Simulation summary

CH2C(O)N adsorbed on Cu(111)
functional: rev-vdW-DF2
shortest bond from adsorbate C to surface Cu: 2.06 Å
shortest bond from adsorbate N to surface Cu: 1.90 Å
shortest bond from adsorbate O to surface Cu: 2.00 Å
C-H bond length within the adsorbate: 1.09 Å
C-C bond length within the adsorbate: 1.46 Å
C-N bond length within the adsorbate: 1.37 Å